Computed values

- In₆PNAs₂Sb₂ (space group #8): DFT (r2SCAN) D_calc 5.694 g cm⁻³, mean nearest-neighbor separation 2.503 Å, lattice parameter along the a axis 18.50 Å, b-axis lattice constant 4.243 Å, cell length c 8.605 Å, lattice angle β of the conventional cell 103.2 °
- HgSnNP (space group #156), neutral Sn_Hg, 36-atom cell, chemical potentials of the pure elements: DFT (PBE) energy of formation -1.01 eV